[r2SCAN meta-GGA] Eu5Zr3S12 (P-62m), 151Eu Mössbauer resonance: mean isomer shift δ with respect to EuF3 = -7.6 mm/s